Calculated properties

| Compound | Symmetry | Theory | Density of states within about 0.2 eV of the Fermi level [states/eV per atom] |
|---|---|---|---|
| Sr₃CaZn₂ | #99 | SOGGA | 0.845 |